With PBEsol, we obtain for Cl_i^0 in ordered Cs0.25Rb0.25K0.5Cl (#10) (32-atom simulation cell, with respect to the elemental phases) a formation energy E_f of 0.92 eV.
With PBEsol, we obtain for Ti substituting for V in NiV2S4 (P-1) (1 in 10) a substitution energy E_sub of -0.85 eV.
Calculations on a neutral Na vacancy in Na2LiRhH6 (Fm-3m) (40-atom cell) with PBEsol yield a theoretical largest eigenvalue gap in the neighborhood of the Fermi level of 2.342 eV and a theoretical energy gap between occupied and unoccupied states of 0.000 eV.
With r2SCAN, we obtain for the (100) surface of Pt8Sb (#139) (thickness t = 8.4 Å) a theoretical bandgap of 0.00 eV.
With HSE06, we obtain for Al_Hg in ordered Mg0.5Cd0.25Hg0.25Se (#1) (sublattice concentration 1/4) a theoretical largest eigenvalue gap in the neighborhood of the Fermi level of 1.933 eV and a theoretical energy gap between occupied and unoccupied states of 0.000 eV.
With r2SCAN, we obtain for ordered Ga2.5Al0.5NP2 (#8) a lattice constant a of 13.57 angstrom, a b of 3.629 angstrom and a c lattice constant of 8.588 angstrom.
Calculations on V2SeS (Pmc21) with r2SCAN yield a mean interatomic distance between selenium and its 6 nearest neighbouring atoms of 2.529 angstrom.
With r2SCAN, we obtain for the (001) surface of Ta5W6Mo (Immm) (20.3 Å film) a surface energy per unit area of 3.14 J/m2.
With HSE06, we obtain for V_Te^0 (site 1 of 6) in Cd5HgTe6 (#1) (simulation box of 24 atoms) a theoretical largest eigenvalue gap in the neighborhood of the Fermi level of 1.292 eV and a theoretical energy gap between occupied and unoccupied states of 1.292 eV.
Calculations on the (001) surface of Li2O (#136) (thickness t = 13.8 Å) with PBEsol yield a surface energy per unit area of 1.22 J/m2.
With PBEsol, we obtain for RhCu5 (R32) (remark: without LO-TO splitting) a highest-frequency Γ mode without LO–TO splitting of 265 cm^-1.
Calculations on the (100) surface of Y2RhSn (#11) (thickness t = 5.8 Å) with HSE06 yield a workfunction of 3.87 eV.